DFT results

| crystal | symmetry | case | theory | net spin moment of the cell [μB] | largest spin moment on one atom [μB] |
|---|---|---|---|---|---|
| Sc2MnS4 (scandium manganese sulfide) | C2/m | Fe_{Mn} center, 1 in 4 | DFT (r2SCAN) | 1 | 4.415 |